{"formula": "Rb2PoCl6", "sg": "I4/m", "case": "(101) facet, film thickness 17.9 Å", "xc": "DFT (r2SCAN)", "IP [eV]": 6.92}
{"formula": "KCs4H5", "case": "(11-20) surface slab, roughly 9 angstroms thick, using the ordered phase's crystallographic axes, outermost cesium atoms replaced by thallium", "xc": "DFT-PBEsol", "IP [eV]": 3.97}